With DFT (r2SCAN), we obtain for InMgPdSc (F-43m, No. 216) a density of states at the Fermi level of 0.30 per eV per atom.